crystal	space group	theory	RPA formation energy per Li atom [eV]
Li8SnSi	R3m	derived from the RPA on formation and cohesion (on r²SCAN's orbitals)	-0.35
half-Heusler lithium zinc antimonide	-	derived from the RPA on formation and cohesion (on PBEsol's orbitals)	-1.32
LiGaSi	P63mc	derived from the RPA on formation and cohesion (on PBEsol's orbitals)	-0.69
LiPd3	Pm-3m	derived from the RPA on formation and cohesion (on PBEsol's orbitals)	-1.00
LiSi (lithium monosilicide)	I4_1/a	derived from the RPA on formation and cohesion (on PBEsol's orbitals)	-0.39
LiCu2Ga	Fm-3m	derived from the RPA on formation and cohesion (on PBEsol's orbitals)	-0.86
Li2Ga	Cmcm	derived from the RPA on formation and cohesion (on PBEsol's orbitals)	-0.46
Li2AgSn	Fm-3m	derived from the RPA on formation and cohesion (on r²SCAN's orbitals)	-0.58